Calculations on SiPb (space group No. 186) with SevenNet-l3i5 (machine-learned potential) yield a volume per atom of 32.1 Å³/atom.
Calculations on a MgHg₂Te₃(100) slab (space group No. 119) (thickness t = 9.2 Å) with HSE06@PBE yield an ionization energy of 5.60 eV.
With rev-vdW-DF2, we obtain for a Zn-for-Sb substitution (Zn_{Sb}) in YGe₂SbTe₅ (space group No. 156) (1/4 substitution) a lattice constant a of 4.241 Å, a c-axis lattice parameter of 17.41 Å, an avg. dopant–NN distance (6 neighbors) of 3.141 Å and a change in cell volume per atom of -0.485 %.
With LDA, we obtain for a K-for-Cs substitution (K_{Cs}) in CsMn₂P₂ (space group No. 139) (1/5 substitution) (remark: doubtful: it includes the strain energy of another functional's geometry) a ΔE_sub of 0.26 eV.